First-principles data

- hydroxylated monoclinic HfO2(-111) surface (2.3 terminal OH/nm², 2.3 bridging OH/nm²), C atom (in C8H18HfO2; bonded to O and 3 C; one of 2 alike) of the adsorbed product of the step O-H* + O-Hf(OtBu)3* → (O)2Hf(OtBu)2* + tBuOH (earlier: Hf(OtBu)4 binds at O-H and loses OtBu as tBuOH), at a coverage of 0.76/nm²: r2SCAN+rVV10 (remark: the product may have lower forms) bond distance R(C–O) 1.46 angstrom, d_min(C–C) 1.51 angstrom, largest bond length d(C–C) 1.53 angstrom, vertical position with respect to the top non-H surface atom prior to adsorption 1.7 angstrom